Computed values

## a-In-Zn-O (cation ratio In:Zn = 1:5), Zn atom (bonded to 4 O; 3.78 Å from the defect) at an O vacancy (charge +2; the missing O was bonded to 1 In and 3 Zn; nearest metals Zn at 1.7 Å, Zn at 1.9 Å, Zn at 2.5 Å, In at 2.7 Å and Zn at 3.3 Å)
DFT-r2SCAN results
remark: such values missed their lab check; a learned potential made the glass; includes a lasting rearrangement of the glass
⁶⁷Zn NQCC (C_Q): -11.1 MHz
quadrupolar asymmetry parameter ηQ: 0.84

## amorphous In-Zn oxide (In:Zn = 2:1), Zn atom (bonded to 4 O; 3.69 Å from the defect) at an O vacancy holding one H (charge -1; as H on metal; the missing O was bonded to 3 In; nearest metals In at 1.8 Å, In at 2.0 Å, In at 3.0 Å, In at 3.5 Å and Zn at 3.5 Å)
HSE06 on r²SCAN geometries results
remark: such values missed their lab check; a learned potential made the glass; it may ionize in a larger cell; metals trap two of the electrons, and in HSE06 such forms are almost never as stable as charge +1; includes a lasting rearrangement of the glass
⁶⁷Zn NQCC (C_Q): -30.6 MHz

## a-Ga-Zn-O (cation ratio Ga:Zn = 1:5), Zn atom (bonded to 4 O; 3.88 Å from the defect) (the lower in coupling of 2 such) at an O vacancy (charge 0; the missing O was bonded to 4 Zn; nearest metals Zn at 1.5 Å, Zn at 1.5 Å, Zn at 1.9 Å, Zn at 2.4 Å and Zn at 3.4 Å)
DFT-r2SCAN results
remark: such values missed their lab check; a learned potential made the glass
⁶⁷Zn NQCC (C_Q): -13.1 MHz
quadrupolar asymmetry parameter ηQ: 0.89

## amorphous multicomponent oxide with In, Ga and Zn cations in a mole ratio of 2:1:3, Zn atom (bonded to 4 O; 3.42 Å from the defect) at an O vacancy holding two H (charge +2; as one H on metal and a hydroxyl; the missing O was bonded to 4 In; nearest metals In at 2.2 Å, In at 2.2 Å, In at 2.5 Å, Zn at 3.0 Å and In at 3.1 Å)
DFT-r2SCAN results
remark: such values missed their lab check; a learned potential made the glass; includes a lasting rearrangement of the glass
⁶⁷Zn NQCC (C_Q): 34.4 MHz
quadrupolar asymmetry parameter ηQ: 0.82

## amorphous Ga-Zn oxide (Ga:Zn = 1:2), Zn atom (neighbours O at 1.90, 1.95 and 2.06 Å; H at 1.66 Å; nearest metal Zn at 2.92 Å; 1.66 Å from the defect) at interstitial H (charge -1; as H on metal; nearest metals Zn at 1.7 Å, Ga at 1.7 Å, Zn at 2.7 Å, Zn at 3.0 Å and Zn at 3.1 Å)
HSE06 on r²SCAN geometries results
remark: such values missed their lab check; a learned potential made the glass; usually not the lowest form at this charge; the sign means little, as η is near 1
⁶⁷Zn NQCC (C_Q): 16.5 MHz
quadrupolar asymmetry parameter ηQ: 0.98

## low-density non-crystalline InGaZnO4 (mass density 5.24 g/cm³), Zn atom (bonded to 4 O; 2.96 Å from the defect) at an O vacancy holding one H (charge -1; as H on metal; the missing O was bonded to 1 In, 1 Ga and 1 Zn; nearest metals Ga at 1.5 Å, Zn at 1.7 Å, In at 2.3 Å, Zn at 3.0 Å and Zn at 3.3 Å)
HSE06 on r²SCAN geometries results
remark: such values missed their lab check; a learned potential made the glass; it may ionize in a larger cell; metals trap two of the electrons, and in HSE06 such forms are almost never as stable as charge +1
⁶⁷Zn NQCC (C_Q): -16.5 MHz

## amorphous multicomponent oxide with In, Ga and Zn cations in a mole ratio of 1:2:1, Zn atom (bonded to 4 O at 1.90 to 2.03 Å), melt-quench model no. 8, without defects
DFT-r2SCAN results
remark: such values missed their lab check; a learned potential made the glass
⁶⁷Zn NQCC (C_Q): 29.4 MHz
quadrupolar asymmetry parameter ηQ: 0.41

## a-In-Zn-O (cation ratio In:Zn = 1:3), Zn atom (bonded to 4 O at 1.92 to 2.05 Å), melt-quench model no. 6, without defects
DFT-r2SCAN results
remark: such values missed their lab check; a learned potential made the glass
⁶⁷Zn NQCC (C_Q): -17.2 MHz
quadrupolar asymmetry parameter ηQ: 0.17

## amorphous Ga-Zn oxide (Ga:Zn = 5:1), Zn atom (bonded to 5 O; 3.65 Å from the defect) at interstitial H (charge +1; as a hydroxyl; nearest metals Ga at 2.4 Å, Ga at 2.5 Å, Ga at 2.9 Å, Ga at 3.0 Å and Ga at 3.0 Å)
HSE06 on r²SCAN geometries results
remark: such values missed their lab check; a learned potential made the glass
⁶⁷Zn NQCC (C_Q): -11.3 MHz

## amorphous In-Ga-Zn oxide (In:Ga:Zn = 2:1:2), Zn atom (bonded to 4 O; 3.54 Å from the defect) at an O vacancy holding one H (charge -1; as H on metal; the missing O was bonded to 1 In, 1 Ga and 1 Zn; nearest metals Ga at 1.8 Å, Zn at 1.9 Å, Zn at 2.5 Å, In at 2.7 Å and Ga at 3.6 Å)
HSE06 on r²SCAN geometries results
remark: such values missed their lab check; a learned potential made the glass; it may ionize in a larger cell; metals trap two of the electrons, and in HSE06 such forms are almost never as stable as charge +1
⁶⁷Zn NQCC (C_Q): 26.2 MHz

## a-Ga-Zn-O (cation ratio Ga:Zn = 2:1), Zn atom (bonded to 4 O at 1.93 to 2.05 Å), melt-quench model no. 6, without defects
DFT-r2SCAN results
remark: such values missed their lab check; a learned potential made the glass
⁶⁷Zn NQCC (C_Q): 31.9 MHz
quadrupolar asymmetry parameter ηQ: 0.20

## a-In-Zn-O (cation ratio In:Zn = 1:1), Zn atom (bonded to 4 O; 2.29 Å from the defect) at an O vacancy (charge 0; the missing O was bonded to 2 In and 2 Zn; nearest metals Zn at 1.7 Å, In at 1.8 Å, In at 2.1 Å, Zn at 2.3 Å and Zn at 3.0 Å)
DFT-r2SCAN results
remark: such values missed their lab check; a learned potential made the glass; the sign means little, as η is near 1
⁶⁷Zn NQCC (C_Q): 20.2 MHz
quadrupolar asymmetry parameter ηQ: 0.93

## a-In-Zn-O (cation ratio In:Zn = 1:2), Zn atom (bonded to 4 O; 3.83 Å from the defect) at an O vacancy holding two H (charge 0; as two H on metals; the missing O was bonded to 2 In and 2 Zn; nearest metals In at 2.1 Å, Zn at 2.2 Å, Zn at 2.4 Å, In at 2.8 Å and Zn at 3.0 Å)
LAK on r²SCAN geometries results
remark: such values missed their lab check; a learned potential made the glass; includes a lasting rearrangement of the glass
⁶⁷Zn NQCC (C_Q): -16.2 MHz

## amorphous multicomponent oxide with In, Ga and Zn cations in a mole ratio of 5:1:6, Zn atom (bonded to 4 O; 2.20 Å from the defect) at an O vacancy (charge +2; the missing O was bonded to 2 In and 2 Zn; nearest metals Zn at 2.2 Å, In at 2.2 Å, Zn at 2.6 Å, In at 2.6 Å and Ga at 3.3 Å)
DFT-r2SCAN results
remark: such values missed their lab check; a learned potential made the glass
⁶⁷Zn NQCC (C_Q): -25.6 MHz
quadrupolar asymmetry parameter ηQ: 0.05

## amorphous multicomponent oxide with In, Ga and Zn cations in a mole ratio of 1:1:4, Zn atom (neighbours O at 1.96, 2.04, 2.04 and 2.50 Å; H at 1.68 Å; nearest metal Zn at 2.94 Å; 1.68 Å from the defect) at an O vacancy holding two H (charge 0; as two H on metals; the missing O was bonded to 2 In and 2 Zn; nearest metals In at 2.0 Å, Zn at 2.1 Å, Zn at 2.2 Å, In at 2.9 Å and Ga at 3.1 Å)
DFT-r2SCAN results
remark: such values missed their lab check; a learned potential made the glass
⁶⁷Zn NQCC (C_Q): -14.2 MHz
quadrupolar asymmetry parameter ηQ: 0.31

## amorphous multicomponent oxide with In, Ga and Zn cations in a mole ratio of 1:3:2, Zn atom (bonded to 4 O; 3.92 Å from the defect) (the lower in coupling of 2 such) at an O vacancy holding one H (charge +1; as H on metal; the missing O was bonded to 1 Ga and 3 Zn; nearest metals Zn at 1.9 Å, Zn at 1.9 Å, Ga at 2.4 Å, Zn at 3.0 Å and Ga at 3.4 Å)
LAK on r²SCAN geometries results
remark: such values missed their lab check; a learned potential made the glass; the sign means little, as η is near 1
⁶⁷Zn NQCC (C_Q): 19.9 MHz

## amorphous multicomponent oxide with In, Ga and Zn cations in a mole ratio of 2:3:1, Zn atom (bonded to 4 O at 1.96 to 2.03 Å), melt-quench model no. 3, without defects
DFT-r2SCAN results
remark: such values missed their lab check; a learned potential made the glass; the sign means little, as η is near 1
⁶⁷Zn NQCC (C_Q): -11.9 MHz
quadrupolar asymmetry parameter ηQ: 0.93

## a-Ga-Zn-O (cation ratio Ga:Zn = 1:1), Zn atom (bonded to 4 O; 2.44 Å from the defect) at interstitial H (charge +1; as a hydroxyl; nearest metals Zn at 2.3 Å, Zn at 2.4 Å, Zn at 2.4 Å, Zn at 2.6 Å and Ga at 3.6 Å)
DFT-r2SCAN results
remark: such values missed their lab check; a learned potential made the glass
⁶⁷Zn NQCC (C_Q): 31.1 MHz
quadrupolar asymmetry parameter ηQ: 0.20

## amorphous multicomponent oxide with In, Ga and Zn cations in a mole ratio of 1:3:6, Zn atom (neighbours O at 1.86, 1.95 and 2.05 Å; H at 1.67 Å; nearest metal Zn at 2.72 Å; 1.67 Å from the defect) at interstitial H (charge -1; as H on metal; nearest metals Zn at 1.7 Å, Ga at 1.9 Å, Zn at 2.1 Å, Ga at 2.4 Å and Zn at 2.9 Å)
LAK on r²SCAN geometries results
remark: such values missed their lab check; a learned potential made the glass; usually not the lowest form at this charge
⁶⁷Zn NQCC (C_Q): -24.4 MHz
quadrupolar asymmetry parameter ηQ: 0.26

## amorphous multicomponent oxide with In, Ga and Zn cations in a mole ratio of 1:4:1, Zn atom (bonded to 5 O; 3.97 Å from the defect) at an O vacancy holding one H (charge +1; as H on metal; the missing O was bonded to 3 Ga and 1 Zn; nearest metals Ga at 1.8 Å, Ga at 2.0 Å, Ga at 2.4 Å, Zn at 2.6 Å and Ga at 3.6 Å)
HSE06 on r²SCAN geometries results
remark: such values missed their lab check; a learned potential made the glass
⁶⁷Zn NQCC (C_Q): 17.1 MHz

## amorphous multicomponent oxide with In, Ga and Zn cations in a mole ratio of 2:1:1, Zn atom (bonded to 4 O; 2.91 Å from the defect) at interstitial H (charge -1; as a hydroxyl; nearest metals Ga at 2.4 Å, In at 2.5 Å, Ga at 2.7 Å, Zn at 2.7 Å and In at 2.7 Å)
DFT-r2SCAN results
remark: such values missed their lab check; a learned potential made the glass; metals trap two of the electrons, and in HSE06 such forms are almost never as stable as charge +1; includes a lasting rearrangement of the glass
⁶⁷Zn NQCC (C_Q): 10.8 MHz
quadrupolar asymmetry parameter ηQ: 0.59